Computed values

At the r²SCAN level, Mg2CdZnTe4 [P-4m2] (remark: without LO-TO splitting) shows a highest phonon wavenumber at q = 0 (without LO–TO splitting) of 290 cm⁻¹.

At the PBEsol level, rhombohedral Ag₂SrSnCl₆ [R3] (remark: without LO-TO splitting) shows a highest phonon wavenumber at q = 0 (without LO–TO splitting) of 219 cm⁻¹.

According to SevenNet-0 (machine-learned potential), trigonal PtPbBiO₆ [P312] (biaxially strained by -1.2% in the (0001) plane) has a lowest ω_opt(Γ) (< 0 if imaginary) of 59.38 cm⁻¹.

According to vdW-DF3-opt1, rhombohedral InGaAl₂N₄ [R3̄m] (biaxially strained by +1% in the (0001) plane) has a calculated bandgap energy of 1.9 eV.

According to HSE06+BSE, rhombohedral Ba₃SiSeS₃O [R3m] has a lowest direct exciton binding energy of 0.492 eV and a real part of the complex refractive index at 589 nm with excitonic effects of 2.425.

At the HSE12 level, rhombohedral MgCdS₂ [R3m] (pressure: 6 GPa) shows a calculated bandgap energy of 3.6 eV.

At the PBEsol level, cubic HfPd₂In [Fm3̄m] shows an atomic volume of 17 Å^3/atom.

According to r²SCAN, monoclinic MgPb₂SnSeS₃ [Pm] has a maximum zone-centre phonon frequency ω_max of the modelled cell of 237.5 cm⁻¹ and a MgPb₂SnS₄–MgPb₂SnSe₄ mixing energy (P2/m endmembers as reference) of 1.572 meV/atom.

At the optB88-vdW level, rhombohedral Pb₃SiGe₄ [R3m] shows a ΔHf of 0.2 eV/atom.

At the PET-OMat-S+D3(BJ) (machine-learned potential) level, monoclinic BeAlSiP₃ [Cc] shows a G_Hill of 58.81 GPa, an E_VRH of 145.8 GPa, a maximum zone-centre phonon frequency ω_max of the modelled cell of 598.5 cm⁻¹, a Poisson's ratio from the Hill-averaged bulk and shear moduli of 0.239, an isotropic aggregate VP of 8.316 km s⁻¹ and a S-wave velocity of the polycrystalline material of 4.868 km s⁻¹.

At the r²SCAN level, Sc2IrAg [Fm-3m] (on the lattice of Sc2IrCu) shows a DOS within ~0.2 eV of EF of 0.506 states/eV per atom, an average electron speed at the Fermi level of 5.237 10⁵ m/s, an orientationally averaged unscreened plasma frequency of 4.773 eV and a bulk resistivity × MFP, directional mean of 12.77 10⁻¹⁶ Ω m².

At the r²SCAN level, L10 VPt (biaxially strained by +2% in the (001) plane, cell otherwise fixed) shows a mean nearest-neighbour (NN) spacing of 2.738 angstrom, a shortest Pt–neighbor distance in the first coordination shell of 2.738 angstrom and a maximum first-shell bond length around platinum of 2.743 angstrom.

At the PET-MAD-S 1.6 (machine-learned potential) level, tetragonal AgCu₂AsTe₄ [I4̄2m] shows a second-order elastic constant C44 of 22.54 GPa, a Poisson's ratio from the Hill-averaged bulk and shear moduli of 0.343, an isotropic aggregate VP of 3.436 km s⁻¹, a S-wave velocity of the polycrystalline material of 1.680 km s⁻¹ and a θD from the mean sound velocity of 184.7 K.

According to LDA, chalcopyrite ZnSiN₂ (remark: doubtful: it includes the strain energy of another functional's geometry) has a ΔHf of -1.1 eV/atom.

At the PET-MAD-S 1.6 (machine-learned potential) level, hexagonal CsBeAs [P6₃/mmc] shows a θD from the mean sound velocity of 283.6 K.

According to HISS, VPt2Ag [P4/mmm] has an atomic volume of 15 Å^3/atom.